## amorphous In-Ga oxide (In:Ga = 1:1), O atom (bonded to 2 In and 1 Ga; 2.90 Å from the defect) at an O vacancy (charge 0; the missing O was bonded to 3 Ga; nearest metals Ga at 1.5 Å, Ga at 1.7 Å, Ga at 2.5 Å, In at 3.0 Å and Ga at 3.3 Å)
LAK on r2SCAN geometries results
remark: such values missed their lab check; a learned potential made the glass
quadrupole coupling C_Q of ¹⁷O: 5.26 MHz

## S occupying Si sites at the (011) twin plane in C54 TiSi2, 3.53 solute atoms per nm², with a the shortest axis and c the longest
PBEsol + Landauer transport results
remark: the same calculation in r2SCAN missed its lab check on pure metals' clean boundaries; the solute hardly binds there; the solute's site lies off the boundary plane; may not be converged
specific resistance added to the clean boundary's: 0.535 fΩ m²
specific resistance: 1.32 fΩ m²
mean electron reflection probability: 44.6 %
Landauer conductance per area: 0.3384 ×10¹⁵ S/m²

## hydroxylated (101) surface of α-cristobalite SiO2, 4.9 OH nm⁻², all single silanols, reaction O-AlMe2* + H2O → O-AlMe(OH)* + CH4 (co-reactant's ligand exchange; following O-H* + AlMe3 → O-AlMe2* + CH4; the grafted Al is bonded to one O and one OH of the surface), 1.63 nm² cell
HSE06-D3(BJ)//r2SCAN+rVV10 results
remark: not checked against measurements
adsorption energy before reaction (negative if bound): -0.95 eV
reaction energy (from the separated reactants to the separated products): -1.43 eV
reaction energy (from the separated reactants to the separated products, at the best site found): -1.78 eV
reaction energy (from the separated reactants to the adsorbed products, before desorption): -1.15 eV

## Al [Fm-3m, no. 225], V_Al–V_Al divacancy
RPBE results
remark: not checked against measurements
binding energy (positive if they attract) (2 × Al vacancy): 0.02 eV